Formula; System; Functional; Remark; O K-edge XAS peak cross-section (1st of 3 peaks) [Mb]; Oxygen K-edge photoabsorption cross section at peak 2 of 3 [Mb]; σ_peak (O K-edge XAS, peak 3 of 3) [Mb]
amorphous InGaZnO4; O atom (neighbours Ga at 1.89 Å (which has 5 O), In at 2.07 Å (6 O), In at 2.28 Å (6 O), In at 2.52 Å (6 O)), defect-free, quenched sample 1, 1 eV broadening, energy scale calibrated to ZnO's measured peak; r²SCAN with a full core hole; "not checked against measurements; a learned potential made the glass"; 0.96; 0.77; 0.81